Formula  Space group  System  Theory  Remark  Result
w-aluminium nitride  -  substitutional Ce on the Al site, charge +1, no free-carrier scattering, 1e20 defects/cm³  r²SCAN + T-matrix and Boltzmann transport  this method missed its lab check on dopants that give free carriers; the defect's scattering is probably a little low  average phonon-defect scattering rate at 2 THz due to force-constant changes only 2.2 ns⁻¹; average phonon-defect scattering rate at 3 THz due to force-constant changes only 19 ns⁻¹; average phonon-defect scattering rate at 4 THz due to force-constant changes only 170 ns⁻¹; average phonon-defect scattering rate at 6 THz due to force-constant changes only 170 ns⁻¹; average phonon-defect scattering rate at 8 THz due to force-constant changes only 100 ns⁻¹; average phonon-defect scattering rate at 12 THz due to force-constant changes only 47 ns⁻¹
4H-carborundum  -  substitutional Ir on the C site, 4H polytype, quasi-cubic (k) C site, charge +1, no free-carrier scattering, 1e20 defects/cm³  PBEsol (partly with r²SCAN force constants) + T-matrix and Boltzmann transport  the same calculation in r2SCAN missed its lab check on dopants that give free carriers; the defect's scattering is probably a little low; from a small supercell, whose images affect the defect strongly  average phonon-defect scattering rate at 2 THz due to force-constant changes only 0.16 ns⁻¹; average phonon-defect scattering rate at 3 THz due to force-constant changes only 1.1 ns⁻¹; average phonon-defect scattering rate at 4 THz due to force-constant changes only 97 ns⁻¹; average phonon-defect scattering rate at 6 THz due to force-constant changes only 170 ns⁻¹; average phonon-defect scattering rate at 8 THz due to force-constant changes only 110 ns⁻¹; average phonon-defect scattering rate at 12 THz due to force-constant changes only 92 ns⁻¹
C  Fd-3m  interstitial Fe, charge -2, no free-carrier scattering, 1e20 defects/cm³  HSE06 (partly with r²SCAN force constants) + T-matrix and Boltzmann transport  the same calculation in r2SCAN missed its lab check on dopants that give free carriers; from a small supercell, whose images affect the defect strongly  average phonon-defect scattering rate at 4 THz due to force-constant changes only 0.80 ns⁻¹; average phonon-defect scattering rate at 6 THz due to force-constant changes only 4.6 ns⁻¹; average phonon-defect scattering rate at 8 THz due to force-constant changes only 18 ns⁻¹; average phonon-defect scattering rate at 12 THz due to force-constant changes only 120 ns⁻¹; average phonon-defect scattering rate at 16 THz due to force-constant changes only 260 ns⁻¹; average phonon-defect scattering rate at 24 THz due to force-constant changes only 200 ns⁻¹
α-gallium sesquioxide  R-3c, No. 167  substitutional Si on the Ga site, charge +1, no free-carrier scattering, 1e20 defects/cm³  PBEsol (partly with r²SCAN force constants) + T-matrix and Boltzmann transport  the same calculation in r2SCAN missed its lab check on dopants that give free carriers; the defect's scattering is probably a little low  average phonon-defect scattering rate at 1.5 THz due to force-constant changes only 0.29 ns⁻¹; average phonon-defect scattering rate at 2 THz due to force-constant changes only 1.4 ns⁻¹; average phonon-defect scattering rate at 3 THz due to force-constant changes only 24 ns⁻¹; average phonon-defect scattering rate at 4 THz due to force-constant changes only 41 ns⁻¹; average phonon-defect scattering rate at 6 THz due to force-constant changes only 27 ns⁻¹; average phonon-defect scattering rate at 8 THz due to force-constant changes only 60 ns⁻¹
α-aluminum(III) oxide  -  substitutional Na on the Al site, charge -2, no free-carrier scattering, 1e20 defects/cm³  r²SCAN + T-matrix and Boltzmann transport  this method missed its lab check on dopants that give free carriers; the defect's scattering is probably a little low  average phonon-defect scattering rate at 2 THz due to force-constant changes only 0.36 ns⁻¹; average phonon-defect scattering rate at 3 THz due to force-constant changes only 1.9 ns⁻¹; average phonon-defect scattering rate at 4 THz due to force-constant changes only 6.8 ns⁻¹; average phonon-defect scattering rate at 6 THz due to force-constant changes only 75 ns⁻¹; average phonon-defect scattering rate at 8 THz due to force-constant changes only 110 ns⁻¹; average phonon-defect scattering rate at 12 THz due to force-constant changes only 150 ns⁻¹
B3 aluminium arsenide  -  interstitial H atom, charge -1, no free-carrier scattering, 1e20 defects/cm³  PBEsol (partly with r²SCAN force constants) + T-matrix and Boltzmann transport  the same calculation in r2SCAN missed its lab check on dopants that give free carriers; the defect's scattering is probably a little low  average phonon-defect scattering rate at 0.5 THz due to force-constant changes only 0.026 ns⁻¹; average phonon-defect scattering rate at 1 THz due to force-constant changes only 0.60 ns⁻¹; average phonon-defect scattering rate at 1.5 THz due to force-constant changes only 13 ns⁻¹; average phonon-defect scattering rate at 2 THz due to force-constant changes only 88 ns⁻¹; average phonon-defect scattering rate at 3 THz due to force-constant changes only 62 ns⁻¹; average phonon-defect scattering rate at 4 THz due to force-constant changes only 54 ns⁻¹
diamond-cubic germanium  Fd-3m, No. 227  substitutional Cu dopant, charge -3, no free-carrier scattering, 1e20 defects/cm³  PBEsol (partly with r²SCAN force constants) + T-matrix and Boltzmann transport  the same calculation in r2SCAN missed its lab check on dopants that give free carriers; from a small supercell, whose images affect the defect strongly; the host's gap nearly or wholly closes in this functional; sensitive to a small gap between the defect's levels  average phonon-defect scattering rate at 0.5 THz due to force-constant changes only 0.11 ns⁻¹; average phonon-defect scattering rate at 1 THz due to force-constant changes only 2.3 ns⁻¹; average phonon-defect scattering rate at 1.5 THz due to force-constant changes only 34 ns⁻¹; average phonon-defect scattering rate at 2 THz due to force-constant changes only 100 ns⁻¹; average phonon-defect scattering rate at 3 THz due to force-constant changes only 59 ns⁻¹; average phonon-defect scattering rate at 4 THz due to force-constant changes only 6.8 ns⁻¹
diamond cubic elemental silicon  -  substitutional Ta dopant, neutral, 1 unpaired electron, 1e20 defects/cm³  r²SCAN + T-matrix and Boltzmann transport  this method missed its lab check; leaves out scattering by the defect's spin or reorientation; rough, as its electronic state depends on the k-points; sensitive to a small gap between the defect's levels  average phonon-defect scattering rate at 1 THz due to force-constant changes only 0.67 ns⁻¹; average phonon-defect scattering rate at 1.5 THz due to force-constant changes only 3.9 ns⁻¹; average phonon-defect scattering rate at 2 THz due to force-constant changes only 16 ns⁻¹; average phonon-defect scattering rate at 3 THz due to force-constant changes only 170 ns⁻¹; average phonon-defect scattering rate at 4 THz due to force-constant changes only 210 ns⁻¹; average phonon-defect scattering rate at 6 THz due to force-constant changes only 100 ns⁻¹
beta-trisilicon tetranitride  P63/m, No. 176  substitutional Fe on the Si site, charge -2, 4 unpaired electrons, no free-carrier scattering, 1e20 defects/cm³  PBEsol (partly with r²SCAN force constants) + T-matrix and Boltzmann transport  the same calculation in r2SCAN missed its lab check on dopants that give free carriers; the defect's scattering is probably a little low; leaves out scattering by the defect's spin or reorientation; this method makes the pure crystal's conductivity far too high; sensitive to a small gap between the defect's levels  average phonon-defect scattering rate at 2 THz due to force-constant changes only 1.7 ns⁻¹; average phonon-defect scattering rate at 3 THz due to force-constant changes only 21 ns⁻¹; average phonon-defect scattering rate at 4 THz due to force-constant changes only 140 ns⁻¹; average phonon-defect scattering rate at 6 THz due to force-constant changes only 220 ns⁻¹; average phonon-defect scattering rate at 8 THz due to force-constant changes only 180 ns⁻¹; average phonon-defect scattering rate at 12 THz due to force-constant changes only 130 ns⁻¹
cubic BN (boron nitride)  F-43m, No. 216  substitutional W on the B site, neutral, 1 unpaired electron, 1e20 defects/cm³  r²SCAN + T-matrix and Boltzmann transport  this method missed its lab check; leaves out scattering by the defect's spin or reorientation; the force constants are rough  average phonon-defect scattering rate at 3 THz due to force-constant changes only 0.66 ns⁻¹; average phonon-defect scattering rate at 4 THz due to force-constant changes only 2.5 ns⁻¹; average phonon-defect scattering rate at 6 THz due to force-constant changes only 29 ns⁻¹; average phonon-defect scattering rate at 8 THz due to force-constant changes only 310 ns⁻¹; average phonon-defect scattering rate at 12 THz due to force-constant changes only 180 ns⁻¹; average phonon-defect scattering rate at 16 THz due to force-constant changes only 160 ns⁻¹
rhombohedral ZnInGaO4 (IGZO)  R3m, No. 160  substitutional Zr on the Ga site, ordered model, charge +1, no free-carrier scattering, 1e20 defects/cm³  HSE06 (partly with r²SCAN force constants) + T-matrix and Boltzmann transport  the same calculation in r2SCAN missed its lab check on dopants that give free carriers; the defect's scattering is probably a little low; the real, disordered material conducts heat much less well  average phonon-defect scattering rate at 0.5 THz due to force-constant changes only 0.0038 ns⁻¹; average phonon-defect scattering rate at 1 THz due to force-constant changes only 0.061 ns⁻¹; average phonon-defect scattering rate at 1.5 THz due to force-constant changes only 0.32 ns⁻¹; average phonon-defect scattering rate at 2 THz due to force-constant changes only 1.1 ns⁻¹; average phonon-defect scattering rate at 3 THz due to force-constant changes only 34 ns⁻¹; average phonon-defect scattering rate at 4 THz due to force-constant changes only 22 ns⁻¹
ZB gallium monoarsenide  -  substitutional F on the As site, neutral, F relaxed off the site, like an interstitial beside a vacancy, 1e20 defects/cm³  HSE06 (partly with r²SCAN force constants) + T-matrix and Boltzmann transport  the same calculation in r2SCAN missed its lab check  average phonon-defect scattering rate at 0.5 THz due to force-constant changes only 0.11 ns⁻¹; average phonon-defect scattering rate at 1 THz due to force-constant changes only 2.5 ns⁻¹; average phonon-defect scattering rate at 1.5 THz due to force-constant changes only 49 ns⁻¹; average phonon-defect scattering rate at 2 THz due to force-constant changes only 85 ns⁻¹; average phonon-defect scattering rate at 3 THz due to force-constant changes only 83 ns⁻¹; average phonon-defect scattering rate at 4 THz due to force-constant changes only 120 ns⁻¹